[BEEF-vdW] Nb-Pt-Au compound Nb10PtAu [P-1] (remark: doubtful: it includes the strain energy of another functional's geometry): Nb5Pt–Nb5Au mixing energy (C2/m endmembers as reference) = 2.569 meV per atom